Calculated properties

Task: estimate the r2SCAN+rVV10 with HSE06 band edges + a hydrogenic model with r2SCAN's band mass result for Na in an interstitial position in aluminium antimonide [F-43m, no. 216] (under the most favourable growth conditions for the dopant, Δμ_Na = -0.67 eV relative to the elemental phase) (remark: a lower state may be missing; not checked against measurements).
Answer: formation energy with Fermi level at valence band top (charge 0) 1.72 eV

Task: estimate the ωB97X-D3(BJ) result for the gas-phase oxidative addition of SiH4 to RhCl(CO)2 to form RhH(SiH3)Cl(CO)2.
Answer: Hirshfeld charge on the Rh in the product 0.19 e

Q: What does HSE06 on r2SCAN+rVV10 geometries give for ZrO2:Ca (Pca2₁, 3.12% cation-site substitution, 1.56% of O sites vacant for charge balance) (Zr31CaO63 SQS supercell, one configuration, matched to the polar phase's (111) plane at -3% biaxial strain, own lowest-energy orientation) (remark: not checked against measurements)?
A: The highest filled level relative to the polar Pca21 film's (aligned at the anions) is 0.00 eV and the lowest empty level relative to the polar Pca21 film's (aligned at the anions) is -0.02 eV.

Task: estimate the r2SCAN+rVV10 result for a free-standing rutile (P42/mnm) GeO2(110) slab with 4 cation layers (2×1 slab, 2 NH replacing as many O per surface per 36 Å² cell) (remark: not checked against measurements; sensitive to the arrangement of H).
Answer: magnitude of the difference between its faces' vacuum levels 0.01 eV and change in ionisation energy from the bare film (from the bulk band edge, mean of both faces) -2.12 eV

Q: What does r²SCAN give for ZrO2:(Y,Mo) in the polar Pca2₁ phase, on 12.5% and 6.25% of cation sites respectively (fully relaxed Zr26Y4Mo2O64 supercell, one special quasi-random structure) (remark: not checked against measurements)?
A: The lattice constant a is 5.329 Å, the lattice constant b is 5.106 Å and the lattice constant c is 5.126 Å.

Q: What does transition-state theory on optB88-vdW//r2SCAN+rVV10 give for (2,4-dimethylpentadienyl)(ethylcyclopentadienyl)ruthenium adsorbed on a full inhibitor layer of acetic acid (bound by AcOH + OH* → C2H3O2* + H2O; 3.4 per nm²) on amorphous SiO2 surface with an OH density of 4.1 nm⁻² (simulation cell cross-section 1.45 nm²) (remark: not checked against measurements; crowded by its periodic images; one patch of a glass that a learned potential made; the slab has a lower form; with estimated vibrations)?
A: The Arrhenius activation energy of molecular desorption (250 °C) is 0.94 eV, the log10 of the rate constant of molecular desorption in s⁻¹ (150 °C) is 7.7, the log10 of the rate constant of molecular desorption in s⁻¹ (250 °C) is 9.9 and the log10 of the rate constant of molecular desorption in s⁻¹ (350 °C) is 11.3.

Task: estimate the transition-state theory on optB88-vdW//r2SCAN+rVV10 result for the reaction HfCl4 → HfCl3* + Cl* at a full inhibitor layer of butanethiol (bound by BuSH → C4H9S* + H*; 4.4 per nm²) on bare NiSi(010), in the setting Pnma, whose b is the shortest axis (1.13 nm² cell, gas at 10 Pa) (remark: not checked against measurements; from a constrained structure, not a true saddle; the slab has a lower form; with estimated vibrations).
Answer: log10 of the rate constant of the reaction from the adsorbed state in s⁻¹ (250 °C) 1.8

Q: What does r2SCAN on r2SCAN+rVV10 geometries give for a C atom (bonded to 3 H and C; one of 3 alike) of intact adsorbed GaEt3 on OH-terminated amorphous HfO2 (6.7 OH nm⁻²) (surface concentration Γ = 0.84 nm⁻²) (remark: one small patch, and a learned potential made the glass)?
A: The Bader charge of C (ground state) is 0.06 e, the Bader charge of C (with the core hole, counting its charge) is -1.08 e, the adsorbate's gain of Bader electrons with the core hole (which overstates the charge transfer) is 0.07 and the range of the initial-state C 1s shifts over the like atoms (highest less lowest) is 0.25 eV.

Q: What does PBEsol on HSE06 geometries give for the N-O pair (N_C–O_C) in 4H-carborundum (4H polytype, charge 0, spin 1/2, on the hexagonal site of C and the quasi-cubic site of C, about Cs symmetry, nucleus: C with 4 Si at 1.87 Å, 1.87 Å from the atom with the most spin, mean of 2 alike) (remark: this charge is never the stable one)?
A: The isotropic ¹³C hyperfine coupling a is 10.1 MHz, the axial ¹³C hyperfine coupling b (A∥ = a + 2b) is 2.72 MHz and the net spin on the atom (in its Voronoi cell) is 0.035 electrons.

Task: estimate the r²SCAN result for Zr3Al [Pm-3m, no. 221] (remark: not checked against measurements).
Answer: Schottky defect formation energy per formula unit (defects far apart) 8.85 eV, antisite pair formation energy (defects far apart) 1.72 eV and Al Frenkel pair formation energy (defects far apart) 6.24 eV

Q: What does binary-encounter-Bethe (BEB) theory on Hartree-Fock orbitals with an ωB97M-V threshold give for gaseous NbCl3 (name: niobium trichloride) (remark: not checked against measurements; Hartree-Fock's electronic state may differ from DFT's)?
A: The electron-impact ionization rate coefficient (Maxwellian electrons, kT = 2 eV) is 2.9e-16 m³/s, the electron-impact ionization rate coefficient (Maxwellian electrons, kT = 3 eV) is 2.5e-15 m³/s, the electron-impact ionization rate coefficient (Maxwellian electrons, kT = 5 eV) is 1.7e-14 m³/s and the electron-impact ionization rate coefficient (Maxwellian electrons, kT = 10 eV) is 9.2e-14 m³/s.

Q: What does RPBE on r2SCAN geometries give for the (110) antiphase boundary in cobalt monoaluminide [Pm-3m, no. 221] (displacement vector 1/2[1-11], after lateral sliding from the ideal structure, 2% in-plane biaxial compressive strain) (remark: the same calculation in r2SCAN missed its lab check)?
A: The fault energy is 962 mJ/m².